CH2CH* + O* → CH2C* + OH* step on the (0001) surface of Ru; optB88-vdW//rev-vdW-DF2 (remark: the same calculation in rev-vdW-DF2 missed its lab check); transition-state energy relative to the separately adsorbed reactants 1.34 eV
conversion of adsorbed MoO2Cl2 and adsorbed SiI3 into adsorbed MoO2Cl and adsorbed SiClI3 on Si-terminated tetragonal MoSi2(112); rev-vdW-DF2 (remark: this method missed its lab check; close to its periodic image, so may depend on the cell's size; only an estimate, as no saddle converged); transition-state energy relative to the separately adsorbed reactants 1.05 eV
reaction HF* + O* → OH* + F* on Mo(321); optB88-vdW//rev-vdW-DF2 (remark: the same calculation in rev-vdW-DF2 missed its lab check); transition-state energy relative to the separately adsorbed reactants 0.00 eV
CHCHCHCCHCHO* + O* → CHCHCHCCHCO* + OH* step on the (111) surface of Ir; RPBE//rev-vdW-DF2; transition-state energy relative to the separately adsorbed reactants 1.83 eV
the reaction Rh(C2H4)2(acac)* + H* → Rh(C2H4)2* + Hacac* on Rh(211), Hacac: acetylacetone (enol), acac: acetylacetonate; RPBE//rev-vdW-DF2 (remark: only an estimate, as no saddle converged); transition-state energy relative to the separately adsorbed reactants 1.33 eV
reaction Nb(N(CH3)2)2* + H* → Nb(N(CH3)2)* + HN(CH3)2* on Si-terminated NbSi2(10-12); optB88-vdW//rev-vdW-DF2 (remark: the same calculation in rev-vdW-DF2 missed its lab check); transition-state energy relative to the separately adsorbed reactants 1.34 eV
the reaction CH3CCH2* + O* → CH3CCH* + OH* on W(110); r2SCAN+rVV10//rev-vdW-DF2 (remark: the same calculation in rev-vdW-DF2 missed its lab check; a lower path, on which other bonds change too, may exist); transition-state energy relative to the separately adsorbed reactants 1.44 eV
the reaction H2O* + I* → HI* + OH* on Ni(111); r2SCAN+rVV10//rev-vdW-DF2 (remark: the same calculation in rev-vdW-DF2 missed its lab check); transition-state energy relative to the separately adsorbed reactants 1.91 eV
surface reaction Ti(CH3)Cl3* + H* → Ti(CH3)Cl2* + HCl* on the Si-terminated (111) surface of C54 TiSi2; RPBE//rev-vdW-DF2; transition-state energy relative to the separately adsorbed reactants 1.39 eV
*Mo(NH2)F2 + *H → *Mo(NH2)F + *HF over Mo/N-terminated β-phase Mo2N(001); rev-vdW-DF2 (remark: this method missed its lab check); transition-state energy relative to the separately adsorbed reactants 1.64 eV
Al(CH3)3* + TiBr4* → Al(CH3)3Br* + TiBr3* on Al3Ti(110) (Al termination); RPBE//rev-vdW-DF2 (remark: the program warned about an electronic state); transition-state energy relative to the separately adsorbed reactants 1.11 eV
reaction Ti(N(CH3)2)2Cl2* + Al* → Ti(N(CH3)2)2Cl* + AlCl* on Al-terminated γ-TiAl(110); r2SCAN+rVV10//rev-vdW-DF2 (remark: the same calculation in rev-vdW-DF2 missed its lab check; the slab's lower magnetic state isn't used); transition-state energy relative to the separately adsorbed reactants 0.45 eV
step in which adsorbed CH3CH(CH3)O and adsorbed NH3 react to give adsorbed CH3CH(CH3)OH and adsorbed NH2 on N/Ti-terminated TiN(100); RPBE//rev-vdW-DF2 (remark: the saddle has no imaginary mode on a rigid slab; the top lies below the separated reactants or products); transition-state energy relative to the separately adsorbed reactants 0.81 eV
reaction of Ni(tmeda)Cl2* with Al(CH3)2* to form Ni(tmeda)Cl* and Al(CH3)2Cl* on Al/Ni-terminated NiAl(110), tmeda: tetramethylethylenediamine; rev-vdW-DF2 (remark: this method missed its lab check; only an estimate, as no saddle converged; further bonds break past the saddle); transition-state energy relative to the separately adsorbed reactants 0.03 eV
the reaction cyclo[CH(O)CHCHCHCHCHCHCH]* + O* → cyclo[C(O)CHCHCHCHCHCHCH]* + OH* on Cu(111); optB88-vdW//rev-vdW-DF2 (remark: the same calculation in rev-vdW-DF2 missed its lab check); transition-state energy relative to the separately adsorbed reactants 0.91 eV
adsorbed TaHCl4 + adsorbed H → adsorbed TaCl4 + adsorbed H2 on Al-terminated Al3Ta(110); optB88-vdW//rev-vdW-DF2 (remark: the same calculation in rev-vdW-DF2 missed its lab check; a lower minimum lies just before the saddle); transition-state energy relative to the separately adsorbed reactants 1.00 eV
reaction SiCH3* + H* → CH4* + Si* on Ru/Si-terminated CsCl-type RuSi(110); rev-vdW-DF2 (remark: this method missed its lab check); transition-state energy relative to the separately adsorbed reactants 2.47 eV
Al(C2H5)2* + RuCl4* → Al(C2H5)2Cl* + RuCl3* on RuAl(100) (Al termination); RPBE//rev-vdW-DF2; transition-state energy relative to the separately adsorbed reactants 0.42 eV
the reaction Sc(CH3CH(CH2)CH3)Cp2* + H* → ScCp2* + CH3CH(CH3)CH3* on Al/Sc-terminated Al3Sc(111); optB88-vdW//rev-vdW-DF2 (remark: the same calculation in rev-vdW-DF2 missed its lab check; a pose with a barely broken bond is lower); transition-state energy relative to the separately adsorbed reactants 0.93 eV
surface reaction Al(CH3CH(CH2)CH3)3Cl(ads) + RhCl2(ads) → Al(CH3CH(CH2)CH3)2Cl(ads) + Rh(CH3CH(CH2)CH3)Cl2(ads) on RhAl(110) with Al/Rh termination; r2SCAN+rVV10//rev-vdW-DF2 (remark: the same calculation in rev-vdW-DF2 missed its lab check; a much lower path may exist; further bonds break past the saddle); transition-state energy relative to the separately adsorbed reactants 1.28 eV
reaction NH* + O* → OH* + N* on Si-terminated ZrSi2(021) (axes c < a < b); RPBE//rev-vdW-DF2; transition-state energy relative to the separately adsorbed reactants 1.15 eV
reaction Ta(CH3)* + H* → Ta* + CH4* on N-terminated ε-TaN(10-11); optB88-vdW//rev-vdW-DF2 (remark: the same calculation in rev-vdW-DF2 missed its lab check; the saddle is only one stage's, and another may be higher; DFT didn't follow the whole path); transition-state energy relative to the separately adsorbed reactants 1.55 eV